Calculated properties

| formula | system | functional | remark | result |
|---|---|---|---|---|
| conversion of the ring species cyclo[C(CC)CHCH(O)CHCHCH]* to cyclo[C(CC)CCH(O)CHCHCH]* with release of H* onto Mo(111) | - | RPBE//rev-vdW-DF2 | not checked against measurements | reaction energy (each species adsorbed separately) -0.37 eV |
| hydroxylated (101) surface of α-cristobalite SiO₂, 4.9 OH nm⁻², all single silanols | reaction O-Zr(C5H5)(NMe2)2* → O-Zr(C5H5)(NMeCH2)* + HNMe2 (hydrogen transfer between ligands; following O-H* + ZrCp(NMe2)3 → O-Zr(C5H5)(NMe2)2* + HNMe2; the grafted Zr is bonded to one O of the surface), cell cross-section 1.63 nm² parallel to the surface | ωB97M-V//r2SCAN+rVV10 | not checked against measurements | reaction energy (to the adsorbed products, before desorption) 0.62 eV |
| bimolecular surface reaction of WOF₄ and SiH₃ adsorbates to WOF₃ and SiH₃F adsorbates on the (110) face of tungsten | - | optB88-vdW//rev-vdW-DF2 | this method puts whole depositions too far uphill | reaction energy (each species adsorbed separately) -1.02 eV |
| reaction cyclo[C(CH(CH3)2)CH(O)CHC(CH3)CHCH]* → cymene* + O* on Ru(0001) | cymene: p-cymene | rev-vdW-DF2 | not checked against measurements | reaction energy (each species adsorbed separately) -1.44 eV |
| reaction Ti(N(CH3)2)N* → Ti(N(CH3)2)* + N* on N/Ti-terminated TiN(100) | - | RPBE//rev-vdW-DF2 | this method puts whole depositions too far uphill | reaction energy (each species adsorbed separately) 3.11 eV |
| reaction Ti(CH3CH(CH3)O)* → Ti* + CH3CH(CH3)O* on Si-terminated C54-TiSi2(111) | - | r2SCAN+rVV10//rev-vdW-DF2 | this method puts whole depositions too far uphill | reaction energy (each species adsorbed separately) 0.85 eV |
| amorphous HfO2 with 6.7 OH per nm² | reaction O-H* + MoO2Cl2 → O-MoO2Cl* + HCl at a full inhibitor layer of acetylacetone (enol) (bound by Hacac + OH* → C5H7O2* + H2O; 3.3 per nm²), 1.19 nm² cell | r2SCAN+rVV10 | not checked against measurements; one patch of a glass that a learned potential made | reaction energy (from the separated reactants to the adsorbed products) -0.27 eV; reaction energy (from the separated reactants to the separated products) 0.10 eV |
| reaction Ta((CH3)3CN)(N(CH3)2)3(NH2)* → Ta((CH3)3CN)(N(CH3)2)2(NH2)* + N(CH3)2* on N-terminated ε-TaN(10-11) | - | rev-vdW-DF2 | this method puts whole depositions too far uphill | reaction energy (each species adsorbed separately) -1.58 eV |
| surface reaction HCO_ads → CH_ads + O_ads on CoAl(110), Al/Co termination | - | rev-vdW-DF2 | not checked against measurements | reaction energy (each species adsorbed separately) -0.74 eV |
| the reaction CH2* → CH* + H* on Rh(111) | - | rev-vdW-DF2 | not checked against measurements | reaction energy (each species adsorbed separately) -0.59 eV |
| Cu₂O(100) with bridging OH at an areal density of 5.6/nm², standing in for copper's native oxide | reaction Ru(cymene)(chd) → Ru(cymene)* + chd (with one of the surface's OH pulled off it and onto the Ru in the product's settled form; Ru(cymene)(chd) = (1,3-cyclohexadiene)(p-cymene)ruthenium), cell footprint 1.43 nm² | HSE06-D3(BJ)//r2SCAN+rVV10 | not checked against measurements | reaction energy (from the separated reactants to the adsorbed products) 0.28 eV; reaction energy (from the separated reactants to the separated products, with the surface annealed) 1.07 eV |
| conversion of adsorbed cyclo[C(CH)CCCHCH] into adsorbed CHCCHCHCC on the Si-terminated (011) face of IrSi (axis order b < a < c) | - | rev-vdW-DF2 | not checked against measurements | reaction energy (each species adsorbed separately) 1.27 eV |
| dissociation of adsorbed RuH(PF₃) into adsorbed RuH and adsorbed PF₃ on the Ru/Si-terminated (110) surface of CsCl-type RuSi | - | RPBE//rev-vdW-DF2 | this method puts whole depositions too far uphill | reaction energy (each species adsorbed separately) 0.42 eV |
| CH₃O* dissociation to CH₃* + O* at the (111) surface of iridium | - | rev-vdW-DF2 | not checked against measurements | reaction energy (each species adsorbed separately) -0.45 eV |
| CH₂C(CH₂)NC(CH₂)N* → CH₂C(CH₂)N* + CH₂CN* step on the Ni-terminated (100) facet of δ-Ni₂Si, indexed with b < a < c | - | r2SCAN+rVV10//rev-vdW-DF2 | not checked against measurements | reaction energy (each species adsorbed separately) -0.62 eV |
| MoO(OH)* + H* → MoO* + H₂O* on the Si-terminated (10-11) surface of hexagonal MoSi₂ | - | optB88-vdW//rev-vdW-DF2 | this method puts whole depositions too far uphill | reaction energy (each species adsorbed separately) 1.51 eV |